Computed values

According to r2SCAN, LuO6Sr2W (space group C2/m, monoclinic) (shear strain of +2.25% between the [100] and [010] directions) has a lowest optical phonon at the zone centre (negative if imaginary) of 58.23 cm⁻¹.
At the HSE06 level, CaO (space group P42/mnm) shows a density of 2.531 g/cm³, a mean distance to the nearest neighbour of 2.240 Å, a lattice constant a of 6.242 Å, a lattice constant c of 3.778 Å and a mean distance from the Ca site to its 4 nearest neighbours of 2.255 Å. As measured, CaO (Fm-3m) has a density of 3.32 g/cm³ (293 K, approximate).
At the r2SCAN level, CN4Ti5 (space group P-6m2, hexagonal) shows a volume of 10.0 Å³/atom.
At the r2SCAN level, GaMgPt6 (space group P4/mmm, tetragonal) shows a formation energy of -0.54 eV/atom.
According to PBEsol, Ir3Pt (space group R-3m, rhombohedral) has a lattice constant a of 2.728 Å, a lattice constant c of 26.66 Å, a density of 22.39 g/cm³ and a mean distance to the nearest neighbour of 2.696 Å.
According to PBEsol, Co4NiPdY6 (space group I4/mmm, tetragonal) has an energy of mixing from Y3Co2Ni and Y3Co2Pd in the P4/mmm structure of 4.761 meV/atom, a Poisson's ratio (Hill average) of 0.302, a longitudinal speed of sound in a polycrystal of 4.668 km/s, a transverse speed of sound in a polycrystal of 2.484 km/s and an elastic Debye temperature of 312.2 K.
According to PET-OMat-S (machine-learned potential), ordered Sn0.25Ge0.625Si0.125 (space group P3m1, trigonal) ([0001] axis strained uniaxially by +1.5%) has a lowest optical phonon at the zone centre (negative if imaginary) of 39.14 cm⁻¹.
According to r2SCAN, Br4Cs2I2MgZn (space group I4/mmm, tetragonal) has a density of 4.484 g/cm³, a mean distance to the nearest neighbour of 2.879 Å, a lattice constant a of 7.758 Å, a lattice constant c of 11.43 Å and a mean distance from the Zn site to its 6 nearest neighbours of 2.770 Å.
According to rev-vdW-DF2, SiTe (space group Cmc21) (-3% biaxial strain in the (010) plane, other dimensions held) (remark: without LO-TO splitting) has a highest zone-center phonon frequency of 524 cm-1.
At the HISS level, Ag2PbS4Sr (space group I-42m, tetragonal) ([100] axis strained uniaxially by +1.5%) (remark: doubtful: the cells may differ in a second way, such as a distortion that only some of them made, so their differences needn't come from the stated change) shows a volume of 23.7 Å³/atom.
According to rSCAN, GaNi4Y (space group Cmmm, orthorhombic) (in the YNi4Si lattice) has a density of states within about 0.2 eV of the Fermi level of 0.491 states/eV per atom.
According to HISS, Ti2Se (space group P63/mmc) (remark: without LO-TO splitting) has a highest zone-center phonon frequency of 360 cm-1.
According to optB88-vdW, ordered TaSi0.5Ge0.5 (space group P2/m, monoclinic) has a density of states within about 0.2 eV of the Fermi level of 0.432 states/eV per atom and a mean Fermi velocity of 7.386 10⁵ m/s.
At the r2SCAN level, ordered Mg0.2Cd0.8Se (space group R3m, rhombohedral) ((0001) biaxial strain, ε = -1.2%) shows a theoretical smallest direct gap of 1.284 eV.
According to PBEsol+DMFT, LiNbOsSn (space group F-43m) has a largest lasting moment of a d shell in the paramagnet of 0.000 μB and a largest instantaneous moment of a d shell of 1.695 μB.
At the HSE06 level, As2BaGeO8 (space group C2/m, monoclinic) ((001) biaxial strain, ε = +1%) (remark: without LO-TO splitting) shows a highest zone-center phonon frequency of 955 cm-1.